Q: What does HSE06 give for Au on As's site in As2Se3 in C2/m (on the 4i site with 3 Se neighbours at a mean 2.47 Å) (remark: a lower state may be missing; a charge may not be stable; this method missed its lab check)?
A: The maximum stable charge state is 2 e.

Q: What does r2SCAN+rVV10 with HSE06 band edges give for the P(S) defect in Ge4SeS3 in P-1 (chemically ordered alloy, 2i site, 3 Ge neighbors, mean bond length 2.44 Å) (remark: this method missed its lab check)?
A: The maximum stable charge state is 0.00 e and the lower end of the stable charge-state range is -1 e.

Q: What does r2SCAN+rVV10 with HSE06 band edges give for Sb on Se's site in rock-salt PbSe in Fm-3m (remark: this method missed its lab check)?
A: The maximum stable charge state is 0.00 e and the lower end of the stable charge-state range is -1 e.

Q: What does HSE06 give for Pb on Al's site in GaAl7N8 in Cm (an ordered alloy, on the 2a site with 4 N neighbours at a mean 1.90 Å) (remark: this method missed its lab check)?
A: The maximum stable charge state is 1 e and the lower end of the stable charge-state range is -1 e.

Q: What does HSE06 give for the Au(Ti) defect in tetragonal perovskite barium titanate (remark: the perfect host is probably unstable at 0 K)?
A: The maximum stable charge state is 1 e and the lower end of the stable charge-state range is -3 e.

Q: What does HSE06 give for Zr on Zn's site in MgZn7Se8 in F-43m (an ordered alloy, on the 4b site with 4 Se neighbours at a mean 2.47 Å) (remark: a further charge may be stable)?
A: The maximum stable charge state is 2 e and the lower end of the stable charge-state range is 0.00 e.